[r²SCAN on HSE06 geometries] beta-Si3N4 in P63/m, Ge(N), charge +2, spin 1/2, on the N site with 3 Si at a mean 1.73 Å, about C1 symmetry, nucleus: Si with 3 N at 1.68 to 1.70 Å and 1 Ge at 2.35 Å, 2.35 Å from the atom with the most spin (remark: this charge is never the stable one; the isotropic part lacks core polarization): isotropic hyperfine constant a(²⁹Si) = -64.6 MHz, b(²⁹Si) (A∥ = a + 2b) = -16.4 MHz
[PBEsol on HSE06 geometries] α-quartz SiO2 in P3221, O(i)–Sn(Si) complex, charge +2, spin 1, about C1 symmetry, nucleus: Si with 4 O at 1.56 to 1.92 Å, 2.77 Å from the atom with the most spin (remark: the isotropic part lacks core polarization): isotropic hyperfine constant a(²⁹Si) = -13.3 MHz, b(²⁹Si) (A∥ = a + 2b) = -2.75 MHz
[HSE06 hybrid DFT] diamond cubic Si in Fd-3m, vacancy of Si next to interstitial H, charge 0, spin 1/2, about Cs symmetry, nucleus: Si with 3 Si at 2.34 Å, with the most spin (remark: the isotropic part lacks core polarization): isotropic hyperfine constant a(²⁹Si) = -294 MHz, b(²⁹Si) (A∥ = a + 2b) = -58.9 MHz
[r²SCAN on HSE06 geometries] 4H-SiC, Va(C)–Si(C) complex, 4H polytype, charge +1, spin 1/2, on the quasi-cubic site of C and the quasi-cubic site of C, about C1 symmetry, nucleus: Si with 3 C at 1.84 to 1.88 Å, with the most spin (remark: the isotropic part lacks core polarization): isotropic hyperfine constant a(²⁹Si) = -154 MHz, b(²⁹Si) (A∥ = a + 2b) = -25.1 MHz